rev-vdW-DF2 predicts that ZnFeSe2 [P-4m2] (+2% uniaxial strain along [001]) has a mean strain normal to the load axis of -0.365 %.
GGA-PBEsol predicts that ordered Na0.8Li0.2F [R-3m, rhombohedral] (+0.5% uniaxial strain along [0001]) has a mean strain normal to the load axis of -0.132 %.
r²SCAN+D3(BJ) gives ordered W0.5Mo0.5S2 [P-6m2, hexagonal] (+1% uniaxial strain along [0001]) a mean strain normal to the load axis of -0.030 %.
DFT-LDA gives cobalt molybdenum vanadium phosphide (Co2MoVP4) [P-6m2, hexagonal] (-1.5% uniaxial strain along [0001]) a mean strain normal to the load axis of 0.526 %.
GGA-PBE predicts that alpha-AlLiO2 (+2.4% uniaxial strain along [1-100]) has a mean strain normal to the load axis of -0.372 %.
GGA-PBEsol predicts that lanthanum scandium niobium oxide (LaScNb2O8) [I-4, tetragonal] (+3% uniaxial strain along [001]) has a mean strain normal to the load axis of -0.647 %.
r²SCAN predicts that ZrTi2CN2 [P3m1, trigonal] (+1% uniaxial strain along [1-100]) has a mean strain normal to the load axis of -0.219 %.
GGA-PBE gives rhombohedral Sb [R-3m] (+0.5% uniaxial strain along [11-20]) a mean strain normal to the load axis of -0.170 %.
GGA-PBEsol predicts that SrTi2B2O7 [R32] (+1.5% uniaxial strain along [11-20]) has a mean strain normal to the load axis of -0.614 %.
GGA-PBEsol predicts that AgNi [P4/mmm] (-2.4% uniaxial strain along [001]) has a mean strain normal to the load axis of 1.053 %.
GGA-PBE predicts that tetragonal SrC2 (-1.5% uniaxial strain along [110]) has a mean strain normal to the load axis of 0.213 %.
rVV10 predicts that h-BN [P6_3/mmc, hexagonal] (-1.5% uniaxial strain along [1-100]) has a mean strain normal to the load axis of 0.113 %.
GGA-PBEsol gives lithium zirconium nitride (Li2ZrN2) [P-3m1, trigonal] (+1.5% uniaxial strain along [11-20]) a mean strain normal to the load axis of -0.293 %.
r²SCAN gives ordered Rb0.5K0.5NbO3 [P4/mmm, tetragonal] (+1.6% uniaxial strain along [001]) a mean strain normal to the load axis of -0.264 %.
GGA-PBEsol gives ordered Nb0.8Ta0.2N [P-6m2, hexagonal] (-1% uniaxial strain along [0001]) a mean strain normal to the load axis of 0.184 %.
GGA-PBEsol gives HfNbO4 [P-4m2] (+1.2% uniaxial strain along [001]) a mean strain normal to the load axis of -0.125 %.